{"compound": "Sc3InN (110) [Pm-3m] on top of AgInTe2 (110) [I-42d]", "method": "r2SCAN+rVV10", "remark": "this method failed a lab check: work of separation", "work of separation W_sep [J m⁻²]": 1.98}
{"compound": "W (110)/Sn-terminated Zr2SnC (0001) interface", "method": "r2SCAN+rVV10", "work of separation W_sep [J m⁻²]": 3.62, "work of adhesion (capped at twice the metal surface energy) [J m⁻²]": 3.62, "contact angle θ [deg]": 94.3, "equilibrium interface separation deq [angstrom]": 2.34}